First-principles data

compound & symmetry & case & theory & energy relative to the unstrained cell [meV/atom] & mean in-plane stress, positive in tension [GPa] \\
\hline
In3Al4P3As4 & R3m & -0.8% biaxial strain in the (0001) plane & PET-OMAD-S+D3(BJ) (machine-learned potential) & 1.346 & -1.169 \\